Computed values

## NbNi2Al [P4/mmm], (110) surface plane, slab thickness = 17.6 Å
DFT (r2SCAN) results
mean nearest-neighbour distance: 2.487 Å
film thickness (nucleus to nucleus): 16.00 Å
shortest interatomic distance: 2.342 Å